Computed values

We ran r2SCAN+rVV10 on Y₂C(0001) on a WS₂(0001) substrate and found that its smallest cross-interface atomic separation is 2.69 Å and its interfacial dipole is -0.812 eV. When Ti(0001) on a cubic ZrO₂(110) substrate is calculated with r2SCAN+rVV10, the smallest cross-interface atomic separation is 1.98 Å and the interfacial dipole is 2.74 eV. We ran r2SCAN+rVV10 on K₂Te(110) on a trigonal SiO₂(011̄1) substrate, coincidence cell 3 and found that its smallest cross-interface atomic separation is 2.45 Å. When CoAsS(010) on a SrBi₂Ta₂O₉(100) substrate is calculated with r2SCAN+rVV10, the smallest cross-interface atomic separation is 2.04 Å and the interfacial dipole is -0.468 eV. When FeAl₆(001) on an InP(110) substrate is calculated with r2SCAN+rVV10, the smallest cross-interface atomic separation is 2.31 Å and the interfacial dipole is -0.173 eV. When P42/mnm Ti2N(210) on I41/amd TaBO4(100) is calculated with r2SCAN+rVV10, the smallest cross-interface atomic separation is 1.92 Å and the interfacial dipole is -0.453 eV. We ran r2SCAN+rVV10 on Fm-3m ZrB12(100) on Pnma Sr2Si(001) and found that its smallest cross-interface atomic separation is 2.11 Å and its interfacial dipole is 2.90 eV. When Ta(110) on a KCl(100) substrate, coincidence cell 2 is calculated with r2SCAN+rVV10, the smallest cross-interface atomic separation is 2.67 Å and the interfacial dipole is 2.35 eV. When Li₃As(101̄0) on a Si(111) substrate, coincidence cell 3 is calculated with r2SCAN+rVV10, the smallest cross-interface atomic separation is 2.40 Å. When Fm-3m PaAs(100) on Cmcm SnSe(010) is calculated with r2SCAN+rVV10, the smallest cross-interface atomic separation is 2.82 Å and the interfacial dipole is -0.409 eV. We ran r2SCAN+rVV10 on Fm-3m Pt(100) on R-3m NaErS2(10-14) and found that its smallest cross-interface atomic separation is 2.34 Å and its interfacial dipole is 1.89 eV. When TaNi₂(001) on a Te(101̄0) substrate is calculated with r2SCAN+rVV10, the smallest cross-interface atomic separation is 2.43 Å and the interfacial dipole is 0.595 eV. When Ru(0001) on a CdAs₂(100) substrate is calculated with r2SCAN+rVV10, the smallest cross-interface atomic separation is 2.37 Å and the interfacial dipole is 0.935 eV. We ran r2SCAN+rVV10 on Ta₂N(101̄0) on a cubic ZnS(110) substrate and found that its smallest cross-interface atomic separation is 2.06 Å and its interfacial dipole is -0.0997 eV. We ran r2SCAN+rVV10 on Pm-3m CuAu3(110) on F-43m InP(110) and found that its smallest cross-interface atomic separation is 2.29 Å and its interfacial dipole is 0.0491 eV. We ran r2SCAN+rVV10 on Fd-3m C(110) on R-3m B6O(01-12) and found that its smallest cross-interface atomic separation is 1.54 Å. When YbSi₂(112̄0) on a hexagonal CdSe(101̄0) substrate is calculated with r2SCAN+rVV10, the smallest cross-interface atomic separation is 2.74 Å and the interfacial dipole is -1.15 eV. We ran r2SCAN+rVV10 on VNi₃(001) on an AlInAs₂(100) [zincblende (110)] substrate and found that its smallest cross-interface atomic separation is 2.24 Å and its interfacial dipole is 0.228 eV. We ran r2SCAN+rVV10 on Pm-3m SrTiO3(100) on Cmc21 SrBi2Ta2O9(100) and found that its smallest cross-interface atomic separation is 1.94 Å and its interfacial dipole is -1.34 eV. We ran r2SCAN+rVV10 on LaS(100) on a B₆As(101̄1) substrate and found that its smallest cross-interface atomic separation is 2.64 Å and its interfacial dipole is -3.24 eV. We ran r2SCAN+rVV10 on Pm-3m YbHg(100) on R-3m KLaO2(10-14) and found that its smallest cross-interface atomic separation is 2.29 Å and its interfacial dipole is 3.26 eV. When Ag(111) on a rhombohedral LaAlO₃(0001) substrate, coincidence cell 3 is calculated with r2SCAN+rVV10, the smallest cross-interface atomic separation is 2.35 Å and the interfacial dipole is 1.31 eV. When Au(100) on a ScN(100) substrate is calculated with r2SCAN+rVV10, the smallest cross-interface atomic separation is 2.33 Å and the interfacial dipole is 1.60 eV. We ran r2SCAN+rVV10 on Pt(110) on a RuAs₂(010) substrate, coincidence cell 2 and found that its smallest cross-interface atomic separation is 2.35 Å and its interfacial dipole is 0.505 eV.